1. cubic Ni20Sn3C6 (Fm-3m): GGA-PBE enthalpy of formation 0.11 eV per atom
2. monoclinic PbGa2O4 (Cc): LDA (remark: doubtful: it includes the strain energy of another functional's geometry) enthalpy of formation -1.83 eV per atom
3. GeSb2S4 (I-4m2): LDA (remark: doubtful: it includes the strain energy of another functional's geometry) enthalpy of formation -0.32 eV per atom
4. trigonal In2Ga3AlSb6 (P3m1): PET-OMAD-S+D3(BJ) (machine-learned potential) enthalpy of formation -0.02 eV per atom